Computed values

GGA-PBEsol run on O/Mo(110) (2×1), 0.5 ML in threefold hollow sites, band of the antisymmetric Mo-O stretch of O bonded to three Mo and Si (the lower in wavenumber of 2 such; one mode per cell) at the reacting site after the step SiMe3(NMe2) → SiMe3* + NMe2*, 1.1 nm² per periodic cell (remark: not checked against measurements; the product may have lower forms) finished: IR intensity per cell with the field normal to the surface = 0.3 km/mol